[DFT-PBEsol] monoclinic VPtNi intermetallic (space group C2/c), (001) surface plane, film 4.3 angstroms in thickness: density of states within about 0.2 eV of the Fermi level = 0.915 states/eV per atom
[LDA (VWN)] trigonal Pb3CSe (space group P3m1), freestanding sheet, 1-layer: density of states within about 0.2 eV of the Fermi level = 0.439 states/eV per atom
[DFT-PBE] tetragonal LaNiSi (lanthanum nickel silicide) (space group I4_1md): density of states within about 0.2 eV of the Fermi level = 0.772 states/eV per atom
[DFT-PBEsol] L12 MnPt3 (space group Pm-3m), (111) surface, 4.5 Å film: density of states within about 0.2 eV of the Fermi level = 1.121 states/eV per atom, largest spin moment on one atom = 3.941 μB